Simulation summary

compound & space group & case & method & result \\
\hline
Zr6C5 & C2/m & - & r²SCAN & average distance from the Zr site to its 5 nearest neighbors 2.343 Å \\
CrGe (chromium monogermanide) & P2$_1$3, #198 & +1.5% biaxial strain in the (001) plane, other dimensions held & r²SCAN & average distance from each atom to its closest neighbor 2.490 Å; shortest Ge–X distance (X in the first shell) 2.490 Å; d$_{max}$ from Ge to its first coordination shell 3.017 Å \\
Cd4HgSSeTe3 & Cm & - & r²SCAN & ΔH$_f$ -0.6 eV per atom \\
Nb$_2$ZrC$_2$ & R-3m, #166 & on the lattice of TaNb2C2 & r²SCAN & ρ$_0$ × λ (∥ c) 25.18 10⁻¹⁶ Ω m² \\